DFT results

The (102) surface of Cu4Te3Se in Pmn21 was studied in DFT-r2SCAN, where its specific surface energy equals 0.3 J/m².

CaVO2(10-14) in R-3m was studied in DFT-r2SCAN, where its specific surface energy equals 1.0 J/m².

Sr3PbO4(310) in Pm-3m was studied in DFT-r2SCAN, where its specific surface energy equals 0.7 J/m².

Within DFT-r2SCAN, FeCo2(110) in I4/mmm is found to have a specific surface energy of 2.6 J/m².